Calculations on Co_Ta in rock-salt tantalum carbide with DFT (PBEsol) (remark: it may have changed its form; not checked against measurements) yield a ΔEf at -2% biaxial strain in the (001) plane of -314 meV and a ΔEf at +2% biaxial strain in the (001) plane of 31 meV.